DFT results

* lautite (CuAsS): r²SCAN calculated density 4.90 g/cc, energy above the convex hull of competing phases -12 meV per atom, energy of cohesion 3.48 eV/atom, DOS at the Fermi level 0.02 per eV per atom [experimental value: CuAsS (lautite, Pna21): density = 4.9 g/cm³]
* PdBeSi (F-43m): r²SCAN calculated density 5.59 g/cc, DOS at the Fermi level 0.354 per eV per atom
* ScAuS₂ (R3̄m): r²SCAN+rVV10 calculated density 5.69 g/cc
* Be₂SrNaGe₂ (P6₃/mmc): r²SCAN calculated density 3.65 g/cc, energy above the convex hull of competing phases 160 meV per atom, energy of cohesion 3.20 eV/atom, DOS at the Fermi level 0.44 per eV per atom
* Au₈Li (I4/mmm): r²SCAN calculated density 17.14 g/cc, energy above the convex hull of competing phases -1 meV per atom, energy of cohesion 3.38 eV/atom, DOS at the Fermi level 0.27 per eV per atom
* Rh₃Th (Pm3̄m): r²SCAN calculated density 13.00 g/cc, energy above the convex hull of competing phases -46 meV per atom, energy of cohesion 6.30 eV/atom, DOS at the Fermi level 0.77 per eV per atom
* AlLaGeH (P3m1): PBEsol calculated density 5.66 g/cc, DOS at the Fermi level 0.51 per eV per atom
* yttrium dichloride (C2/m): r²SCAN+D4 calculated density 3.40 g/cc, DOS at the Fermi level 0.292 per eV per atom
* zirconium trihydride (Pm3̄n): r²SCAN calculated density 5.48 g/cc, energy above the convex hull of competing phases 72 meV per atom, energy of cohesion 3.58 eV/atom, DOS at the Fermi level 0.21 per eV per atom
* Ca₃IrC₃N₃ (P6₃/m): r²SCAN calculated density 4.03 g/cc, energy above the convex hull of competing phases 13 meV per atom, energy of cohesion 5.81 eV/atom
* YbLa₂Si₂Te₂ (P3̄m1): r²SCAN calculated density 6.47 g/cc, energy of cohesion 4.77 eV/atom, DOS at the Fermi level 0.685 per eV per atom
* InAgBa₆N₂ (P6̄m2): r²SCAN calculated density 5.04 g/cc, energy of cohesion 3.22 eV/atom, DOS at the Fermi level 0.657 per eV per atom
* LiPb3 (Pm-3m): r²SCAN calculated density 9.35 g/cc, energy above the convex hull of competing phases 14 meV per atom, energy of cohesion 2.65 eV/atom, DOS at the Fermi level 0.57 per eV per atom
* TlCdLa (P6₃mc): r²SCAN calculated density 8.87 g/cc, energy above the convex hull of competing phases -51 meV per atom, energy of cohesion 2.89 eV/atom, DOS at the Fermi level 0.10 per eV per atom
* CoLiTe₂ (P3̄m1): PBE calculated density 6.51 g/cc, energy above the convex hull of competing phases 77 meV per atom, energy of cohesion 3.29 eV/atom, DOS at the Fermi level 0.40 per eV per atom
* La2MgIr3 (R-3m): PBE calculated density 12.20 g/cc, energy above the convex hull of competing phases 73 meV per atom, energy of cohesion 5.91 eV/atom, DOS at the Fermi level 0.69 per eV per atom
* AlPdMg₂ (P6₃/mmc): PBEsol calculated density 4.24 g/cc, DOS at the Fermi level 0.31 per eV per atom
* CsSbP₂S₆ (P2₁): r²SCAN calculated density 2.99 g/cc, energy above the convex hull of competing phases -18 meV per atom, energy of cohesion 3.37 eV/atom
* Ti₂Si (I4/mcm): r²SCAN calculated density 4.44 g/cc, energy above the convex hull of competing phases -1 meV per atom, energy of cohesion 5.39 eV/atom, DOS at the Fermi level 0.43 per eV per atom
* sodium metatantalate (R3̄): r²SCAN calculated density 6.53 g/cc, energy above the convex hull of competing phases 28 meV per atom, energy of cohesion 6.38 eV/atom [experimental value: NaTaO3 (perovskite type, Pnma): density = 7.119 g/cm³ (X-ray cell volume)]
* CaRhZnH (P-6m2): PBEsol calculated density 5.79 g/cc, DOS at the Fermi level 0.28 per eV per atom
* Al₃Mo₂Zr₃B (Cmcm): r²SCAN calculated density 6.21 g/cc, energy above the convex hull of competing phases 196 meV per atom, energy of cohesion 5.38 eV/atom, DOS at the Fermi level 0.45 per eV per atom
* SnPbTe₄ (P3̄m1): r²SCAN+rVV10 calculated density 7.05 g/cc, energy above the convex hull of competing phases 52 meV per atom, energy of cohesion 2.97 eV/atom, DOS at the Fermi level 0.46 per eV per atom
* CdTaS2 (P-6m2): rev-vdW-DF2 calculated density 7.24 g/cc, DOS at the Fermi level 0.51 per eV per atom